{"formula": "third TS of the Si-N hydrolysis of SiF3-N(SiH3)2 (Si3N4 cluster model) in water", "case": "1 further explicit water, in pure water, associative path; at this point: Si-N breaks", "xc": "B3LYP-D4/C-PCM", "length of the Si–N bond to the leaving group [Å]": 2.417, "magnitude of the imaginary frequency ν‡ [cm^-1]": 74}